Simulation summary

| compound | case | theory | remark | O 1s binding energy (referenced to the vacuum level of the adsorbate-free surface, calibrated to one measured line) [eV] | oxygen 1s core-electron binding energy shift (ΔCEBE) from the same level in the substrate [eV] | O 1s CLS in the initial-state approximation, relative to the substrate peak [eV] | final-state (screening) contribution to the O 1s binding energy shift from the substrate line [eV] |
|---|---|---|---|---|---|---|---|
| bare monoclinic-phase ZrO2 (-111) substrate | O atom (in C3H9OSi; bonded to Si, and to Zr of the surface) of reacted SiMe3(OH) (split into C3H9OSi (on Zr) and H (on O)), adsorption density 0.75 nm⁻² | r2SCAN ΔSCF on r2SCAN+rVV10 geometries | its lab check passed, but had no case like this; other products may be lower | 535.15 | 0.00 | -0.72 | 0.72 |